Calculated properties

We ran r2SCAN+rVV10 on RbLiHg2Cl6 (R-3) and found that its hole mass (in the ab plane) is 2.9 m_e.

When K2NiWO2(PO4)2 (P41212) is calculated with r2SCAN+U, the hole mass (in the ab plane) is 21 m_e and the hole mass (along c) is 2.9 m_e.